First-principles data

We ran r²SCAN on NiInGaS4 [P3m1] and found that its gain of the lowest order found, collinear or not, over the try's own is 12.3 meV per magnetic atom, its gain of a non-collinear order with the crystal held is 1.0 meV per magnetic atom, its gain of a non-collinear order over the lowest collinear one is 0.0 meV per magnetic atom, its gain of a non-coplanar order over the lowest flat or collinear one is 0.0 meV per magnetic atom, its lead of the lowest order, collinear or not, over parallel spins is 13 meV per magnetic atom and its magnetisation with spins free to turn is 0.00 T. When Rh8Hg2Cd3Sn3 [Pm-3m] is calculated with r²SCAN, the bulk modulus is 169 GPa. We ran r2SCAN+U on AlMo(BO3)2 [R-3] and found that its calculated least direct gap is 4.44 eV. When PClF4 [Cmcm] is calculated with r2SCAN+D4, the volume is 16.5 Å³ per atom. We ran r²SCAN on Ce2MgGe2 [P4/mbm] (remark: the magnetic order is undecided) and found that its net magnetic moment is 0.42 μB per atom. When Ca2HgO3 [R-3m] is calculated with r²SCAN, the density is 5.74 g/cm³, the energy above competing phases is 11 meV/atom and the cohesive energy is 4.53 eV/atom. We ran GGA-PBEsol on β-NiH and found that its volume is 6.2 Å³ per atom. When V(HF2)F2 [C2/m] is calculated with r²SCAN, the density is 2.80 g/cm³ and the cohesive energy is 4.46 eV/atom.